Computed values

When an O atom (bonded to 2 In, 1 Ga and 1 Zn at 1.93 to 2.25 Å) in InGaZnO4 in the amorphous state (defect-free, quenched sample 4) is calculated with LAK on r²SCAN geometries (remark: such values missed their lab check; a learned potential made the glass), the ¹⁷O quadrupolar coupling constant C_Q is 2.15 MHz.